Computed values

[r2SCAN] Ti5Pd4Cu (Pmmm, No. 47): Ti-3d N(EF) per eV per Ti atom = 1.11, Pd-4d N(EF) per eV per Pd atom = 0.25, Cu-3d N(EF) per eV per Cu atom = 0.16